First-principles data

1. Ti4Cu3O12 [Im-3], Hf substituting for Ti, 1 in 8: HSE06 hybrid DFT density of states N(E) averaged over approximately E_F ± 0.4 eV 0.269 states/eV per atom
2. Br4 H1 K5 [I4/mmm, #139], substitutional Cs impurity at the K site (next to 6 Br), on 1 of 15 sublattice sites: DFT (PBEsol) (remark: doubtful: it relaxed to a cell whose proportions differ from the given one's by over 8%) substitution energy E_sub 0.16 eV
3. MgScCrS4 [Imma], neutral Sc-on-Mg antisite, 28-atom cell, from the pure elements: PET-OMat-S (machine-learned potential) formation enthalpy -0.75 eV
4. CsCl-type LaAg [Pm-3m], (110) surface, 10.6 Å film: r2SCAN meta-GGA density of states N(E) averaged over approximately E_F ± 0.2 eV 0.980 states/eV per atom
5. G-phase Ti6Ni7Al16, neutral Ni vacancy (site 1 of 2), 29-site supercell, all Δμ = 0 relative to the elemental phases: r2SCAN meta-GGA formation enthalpy 1.82 eV
6. LaY2In [I-4m2], neutral In vacancy, 36-atom cell: r2SCAN meta-GGA average displacement of first-nearest-neighbor atoms away from the defect site 0.051 Å, maximum host-atom displacement Δr_max 0.229 Å
7. WC-type MoN, substitutional Sc impurity at the Mo site, doped with 5.56% scandium: HSE06 hybrid DFT density of states N(E) averaged over approximately E_F ± 0.4 eV 0.421 states/eV per atom
8. ordered GaSe0.5S0.5, neutral Ga vacancy (next to 1 Ga, 2 S and 1 Se) in a sheet, 32 atoms/cell: r2SCAN meta-GGA total magnetization of the cell 1 Bohr magnetons, maximum atom-resolved spin moment 0.127 Bohr magnetons